DFT results

formula & space group & system & experiment & theory & remark & result \\
\hline
a-HfO$_{2}$ slab with 6.7 surface OH per nm² & - & reaction C2H5S* → C2H4 + S* + H* at a full inhibitor layer of ethanethiol (bound by EtSH + OH* → C2H5S* + H2O; 3.3 per nm²), slab cell with a surface area of 1.19 nm² & - & transition-state theory on ωB97M-V//r2SCAN+rVV10 & r2SCAN+rVV10 missed its lab check on layers' densities and losses; one patch of a glass that a learned potential made; the reference surface relaxed to a lower form; with estimated vibrations & log10 of the net turnover frequency in s⁻¹ at 150 °C, neglecting competing reactions -14.6; log10 of the net turnover frequency in s⁻¹ at 250 °C, neglecting competing reactions -9.4; log10 of the net turnover frequency in s⁻¹ at 350 °C, neglecting competing reactions -5.9; log10 of the net turnover frequency in s⁻¹ at 450 °C, neglecting competing reactions -3.3 \\
unpassivated a-InGaZnO$_{4}$ surface & - & reaction AlCl3 → AlCl2* + Cl* (dissociative adsorption), lateral cell size 1.16 nm² & - & r2SCAN+rVV10 & one patch of a glass that a learned potential made & calculated band gap of the thin slab before the reaction step (surface states included) 1.92 eV; calculated gap between the highest occupied and lowest unoccupied levels of the thin slab at the transition state (surface states included) 1.93 eV; calculated band gap of the thin slab with adsorbed products (surface states included) 1.73 eV \\
a-SiO$_{2}$ slab with 4.1 surface OH per nm² & - & reaction O-H* + Ti(NMe2)4 → O-Ti(NMe2)3* + HNMe2 (Ti(NMe2)4 = tetrakis(dimethylamido)titanium), supercell area 1.45 nm², p$_{gas}$ = 10 Pa & - & transition-state theory on rev-vdW-DF2//r2SCAN+rVV10 & this method missed its lab check on sticking probabilities; a higher saddle may lie on the way; an unconfirmed saddle; one patch of a glass that a learned potential made; the saddle may be that of another motion; the slab has a lower form; with estimated vibrations & common logarithm of the forward reaction rate coefficient (per second, from the adsorbed state) at 250 °C 9.8; common logarithm of the rate coefficient for the reverse process (per second) at 250 °C 11.2; log10 of the reactive sticking coefficient at 250 °C -0.4 \\
the reaction H2O* + F* → HF* + OH* on Mo(111) & - & - & - & harmonic transition-state theory on optB88-vdW//rev-vdW-DF2 & the same calculation in rev-vdW-DF2 missed its lab check on barriers; a lower minimum lies just before the saddle & log10 of the forward reaction rate per site in s⁻¹ at unit coverages and 200 °C 6.3; log10 of the forward reaction rate per site in s⁻¹ at unit coverages and 300 °C 7.3; log10 of the forward reaction rate per site in s⁻¹ at unit coverages and 400 °C 8.0 \\
gas-phase protolysis MoO2Br2 + HN(CH3)2 → MoO2(N(CH3)2)Br + HBr & - & - & - & transition-state theory with Eckart tunneling on ωB97M-V//ωB97X-D3(BJ) & this method missed its lab check on rates & common logarithm of the high-pressure limiting rate coefficient in cm³ molecule⁻¹ s⁻¹ at 100 °C -20.0; common logarithm of the high-pressure limiting rate coefficient in cm³ molecule⁻¹ s⁻¹ at 200 °C -18.9; common logarithm of the high-pressure limiting rate coefficient in cm³ molecule⁻¹ s⁻¹ at 300 °C -18.1; common logarithm of the high-pressure limiting rate coefficient in cm³ molecule⁻¹ s⁻¹ at 400 °C -17.5 \\
otherwise H-passivated (110) surface of Si & - & band of the Si-H stretch of SiH bonded to Ge and two Si (one mode per cell) at the reacting site before the step Cl* + H* → HCl(g) (at two bonded surface atoms (Ge-Cl and Ge-H)), A$_{cell}$ = 1.3 nm² & - & DFT-PBEsol & - & harmonic vibrational wavenumber ν̃ 2098 cm-1 \\
2D heterojunction of monolayer ZrS$_{2}$ and polar α-In$_{2}$Se$_{3}$-structured monolayer Ga$_{2}$Se$_{3}$ & - & 1×1-on-1×1 heterostructure, misfit strain in the polar layer, its tetrahedral side in contact, its dipole directed toward ZrS$_{2}$ & - & rev-vdW-DF2 with spin-orbit coupling & not checked against measurements; rough, as the gap is nearly or fully closed & vacuum-aligned VBM (top-side vacuum, at fractional distance 0.24 from Γ to M) -5.482 eV; share of the VBM partial charge density in layer 1 from the bottom 100 %; share of the VBM partial charge density in layer 2 from the bottom 0.00 %; M-point conduction-band minimum (CBM) measured from the upper-surface vacuum level -5.535 eV; layer-projected weight of the conduction band minimum (CBM) on layer 1 from the bottom 2 %; layer-projected weight of the conduction band minimum (CBM) on layer 2 from the bottom 98 % \\
bare, unpassivated (110) RuAl & - & C atom (in CH3; bonded to 3 H, and to 2 Ru of the surface) of reacted SiMe3Cl (split into C2H6Si (on Ru), CH3 (on Ru) and Cl (on Al and Ru)), coverage 1.00 × 10¹⁴ cm⁻² & - & RPBE ΔSCF on r2SCAN+rVV10 geometries & not checked against measurements; other products may be lower & work-function-corrected C 1s BE shift (adsorbate-free surface Φ added) relative to C bonded to 3 H and Si in gas-phase TMSCl -1.63 eV \\
Cl-terminated Ge(100)-(2×1) (one Cl per dimer atom) & - & etch step (*Ge)2(*GeCl)GeCl + MeOH(g) → (*Ge)2(*GeCl)Ge(OCH3) + HCl(g) (MeOH replacing Cl), 1.28 nm² slab model & - & HSE06-D3(BJ)//r2SCAN+rVV10 with a ωB97M-V cluster correction & not checked against measurements & binding energy of the reactant to the surface (negative if bound) -0.33 eV; overall reaction energy (isolated reactants to isolated products) 0.47 eV; energy of the adsorbed products relative to the separated reactants 0.23 eV; E$_{des}$ of the gaseous product 0.24 eV \\
O-precovered Ru(0001) (0.25 ML, hcp sites, 2×2) & - & F atom (bonded to 2 Ru of the surface) of reacted hexafluorobutadiene (split into F (on Ru) and C4F5 (on O and Ru)), coverage 0.99 × 10¹⁴ cm⁻² & - & RPBE ΔSCF on r2SCAN+rVV10 geometries & its lab check passed, but had no case like this; other products may be lower & F 1s core-level binding energy relative to E$_{F}$ (calibrated against one experimental peak) 682.89 eV \\
gas-phase reaction Ti(NiPr2)(OMe)3 → TiH(OMe)3 + iPrN=CMe2 & - & - & - & ωB97M(2)//PBE0-D3(BJ) & not checked against measurements & heat of reaction at 298 K (ΔH, negative if exothermic) 166.0 kJ/mol \\
model native oxide of W: a-WO$_{3}$, 4.1 OH nm⁻² & - & reaction O-H* + HfCp2Me2 → O-Hf(C5H5)Me2* + CpH (HfCp2Me2 = bis(cyclopentadienyl)dimethylhafnium), supercell area 1.46 nm², p$_{gas}$ = 10 Pa & - & transition-state theory on HSE06-D3(BJ)//r2SCAN+rVV10 & r2SCAN+rVV10 missed its lab check on sticking probabilities; a higher saddle may lie on the way; an unconfirmed saddle; one patch of a glass that a learned potential made; with estimated vibrations & log10 of the net turnover frequency in s⁻¹ at 150 °C, neglecting competing reactions -4.2; log10 of the net turnover frequency in s⁻¹ at 250 °C, neglecting competing reactions -3.8; log10 of the net turnover frequency in s⁻¹ at 350 °C, neglecting competing reactions -3.5; log10 of the net turnover frequency in s⁻¹ at 450 °C, neglecting competing reactions -3.3 \\
3C-silicon carbide & - & Ti incorporated on the C sublattice (Ti$_{C}$) & SiC (4H, P63mc): defect level below the conduction band 0.16 eV (for Ti, donor) & DFT-HSE06 & less sure for a partly filled d or f shell; a lower state may be missing; this method missed its lab check & (+2/+1) charge transition level above the VBM 1.69 eV; (+2/+1) charge transition level below the CBM 0.54 eV; (+1/0) charge transition level above the VBM 2.05 eV; (+1/0) charge transition level below the CBM 0.17 eV \\
β-silicon nitride & P6$_{3}$/m & P incorporated on the Si sublattice (P$_{Si}$), spin magnetic moments of 0 and 1 μB in charge states +1 and 0, respectively & - & r2SCAN + one-dimensional multiphonon theory with HSE06 coupling & one charge is never the lowest (negative U); from an extrapolated curve; near or past the s-wave limit, so it only shows fast capture; such values missed their lab check badly, and real capture can be far faster & direct non-radiative multiphonon capture cross-section for electrons at 300 K, defect initially in charge state +1 7.2e-13 cm² \\
amorphous oxide with a metal composition of In:Ga:Zn = 3:2:1 & - & In atom (neighbours O at 2.07, 2.10, 2.11, 2.13 and 2.34 Å; nearest metal Zn at 2.94 Å; 2.56 Å from the defect) at interstitial H (charge +1; as a hydroxyl; nearest metals In at 2.6 Å, Ga at 2.6 Å, In at 2.8 Å, In at 3.1 Å and In at 3.1 Å) & - & HSE06 ΔSCF on r2SCAN geometries & not checked against measurements; a learned potential made the glass; includes a lasting rearrangement of the glass; without the cell's charged background, about 0.2 eV higher per unit of positive charge & ΔBE(In 3d) relative to the In mean in the defect-free film 0.03 eV \\
bare CoSi2(111), ending in a Si-Co-Si trilayer & - & surface Co atom (bonded to 7 Si, and to Si of the adsorbate; 0.5 Å below the adsorbate-free surface's top heavy atom) beside intact adsorbed SiCl2, coverage 0.91 per nm² & - & r2SCAN on r2SCAN+rVV10 geometries & - & ground-state q$_{Bader}$(Co) -1.11 e; Bader atomic charge q(Co) in the core-hole final state, hole charge counted -0.81 e \\
amorphous Si2N2O & - & reaction Si-N + H2 → Si-H + H-N of one molecule with one Si-N bond, at one 1.69 Å bond picked as typical, with the attacked Si bonded to 1 O and 3 N, and the leaving N to 3 Si at angles of 90° and 156° to the bond & - & r2SCAN+rVV10 & a learned potential made the glass & ZPVE contribution to the reactant-complex energy (w.r.t. the infinitely separated molecule and glass) 0.14 eV \\
an antiparallel bilayer of PtS2 on HfS2 sliding from AbC AcB to AbC BaC stacking & - & sites lettered from the bottom, anions in capitals, strained to a common lattice & - & DFT (LDA) & not checked against measurements & lattice parameter 3.540 angstrom; change in electrostatic potential difference across the slab (vacuum above minus vacuum below) -191.0 mV; 2D ferroelectric polarization (half the magnitude of the out-of-plane dipole change per area on switching) 0.845 pC/m; sliding barrier (out of AbC AcB stacking) 23.98 meV per unit cell; sliding barrier per area (out of AbC AcB stacking) 2.209 meV/Å²; sliding barrier (out of AbC BaC stacking) 8.22 meV per unit cell \\
SnMe4 adsorbed on hydroxylated α-Al2O3(0001), with 15.3 bridging OH per nm² & - & coverage 0.73 per nm², intact & - & rev-vdW-DF2//r2SCAN+rVV10 & not checked against measurements & E$_{slab}$+ads − E$_{slab}$ − E$_{ads}$,free -0.45 eV \\
the gas-phase reaction Ge(dmae)2 → Ge(dmae) + dmae & - & dmae: 2-dimethylaminoethoxo & - & ωB97M-V//PBE0-D3(BJ) & not checked against measurements & bond dissociation enthalpy, ΔH_298 400.6 kJ/mol; free energy change ΔG for the reaction at 298 K, 1 bar 335 kJ/mol; free energy change ΔG for the reaction at 500 K, 1 bar 289 kJ/mol; free energy change ΔG for the reaction at 700 K, 1 bar 243 kJ/mol \\
MoO$_{2}$Cl$_{2}$(a) → MoO$_{2}$Cl(a) + Cl(a) on Si-terminated t-MoSi$_{2}$(112) predosed to a coverage of 7.3 O atoms/nm² & - & lateral cell area: 1.24 nm² & - & r2SCAN+rVV10//rev-vdW-DF2 & the same calculation in rev-vdW-DF2 missed its lab check on clean surfaces' barriers; the surface itself rearranges; an adsorbed state may be short-lived; it may split as it lands; the layer has a lower arrangement that the search missed; may include a further rebuilding of the surface & forward activation barrier from the adsorbed reactant 0.22 eV \\
gas-phase ion-pair dissociation e⁻ + IrO$_{2}$F → IrOF⁺ + O⁻ + e⁻ & - & - & - & r2SCAN-D4//ωB97X-D3(BJ) & not checked against measurements & reaction threshold energy from thermochemistry at 0 K 13.87 eV \\